Computed values

reduced-density amorphous InGaZnO4 (ρ = 4.75 g cm⁻³), O atom (bonded to 2 In and 1 Zn at 1.96 to 2.08 Å), melt-quench model no. 5, without defects by LAK on r2SCAN geometries (remark: such values missed their lab check; a learned potential made the glass) → quadrupole coupling C_Q of ¹⁷O 4.00 MHz
diamond cubic Si, Re_Si, overall spin moment 1 μB when the defect charge is 0, 0 μB when it is -1 by r2SCAN (remark: such values missed their lab check) → emission width at 0 K (electron capture at charge 0) 0.10 eV, emission width at 0 K (hole capture at charge -1) 0.09 eV
gaseous Se(OEt), name: ethoxoselenium by ωB97X-D3(BJ) → Se-O distance 1.759 Å
reaction MoHCp2* → MoH(Cp)* + (Cp)* on Si-terminated tetragonal MoSi2(112) by rev-vdW-DF2 → Mo-C distance in the transition state (breaking bond) 2.58 Å, magnitude of the transition state's imaginary frequency (rigid slab) 163 cm-1, net Bader charge on the adsorbate in the transition state -1.17 e, zero-point correction to the forward barrier -0.09 eV